Simulation summary

Within ωB97M-V//r2SCAN+rVV10, tetrakis(dimethylamido)hafnium adsorbed on a full inhibitor layer of methanesulfonic acid (bound by MeSO3H + OH* → CH3SO3* + H2O; 3.4 per nm²) on OH-terminated amorphous SiO2 (4.1 OH nm⁻²) (slab cell with a surface area of 1.45 nm²) (remark: not checked against measurements; one patch of a glass that a learned potential made; the adsorbed precursor has a lower state, perhaps behind a barrier; the slab has a lower form) is found to have an E_ads of the molecule (negative = bound) of -1.00 eV.
HfCl4 adsorbed on a full inhibitor layer of butanoic acid (bound by nPrCOOH → C4H7O2* + ½ H2; 6.3 per nm²) on bare Ru(0001) slab (slab cell with a surface area of 1.57 nm²) was studied in rev-vdW-DF2//r2SCAN+rVV10 (remark: not checked against measurements), where its E_ads of the molecule (negative = bound) equals -0.30 eV.
Tetrakis(dimethylamido)hafnium adsorbed on a full inhibitor layer of aniline (bound by aniline → C6H6N* + ½ H2; 2.0 per nm²) on bare W(110) slab (slab cell with a surface area of 1.48 nm²) was studied in rev-vdW-DF2//r2SCAN+rVV10 (remark: not checked against measurements; its electronic state is in doubt), where its E_ads of the molecule (negative = bound) equals -0.84 eV.
Within ωB97M-V//r2SCAN+rVV10, dichlorodimethylsilane adsorbed on amorphous Si3N4 surface with 4.3 NH2 nm⁻² and 4.3 NH nm⁻² (slab cell with a surface area of 1.16 nm²) (remark: not checked against measurements; one patch of a glass that a learned potential made; the slab has a lower form) is found to have an E_ads of the molecule (negative = bound) of -0.69 eV.
Within ωB97M-V//r2SCAN+rVV10, H2 adsorbed on a full inhibitor layer of iodoethane (bound by EtI + H* → C2H5* + HI; 4.5 per nm²) on OH-terminated amorphous Al2O3 (7.2 OH nm⁻²) (slab cell with a surface area of 1.11 nm²) (remark: r2SCAN+rVV10 missed its lab check on layers' densities and losses; one patch of a glass that a learned potential made; the slab has a lower form) is found to have an E_ads of the molecule (negative = bound) of -0.15 eV.
Tricarbonyl(trimethylenemethane)ruthenium adsorbed on a full inhibitor layer of hexanethiol (bound by HexSH → C6H13S* + ½ H2; 5.6 per nm²), less one molecule per cell, on bare (100) face of TiN (slab cell with a surface area of 1.78 nm²) was studied in optB88-vdW//r2SCAN+rVV10 (remark: not checked against measurements; its electronic state is in doubt), where its E_ads of the molecule (negative = bound) equals -0.76 eV.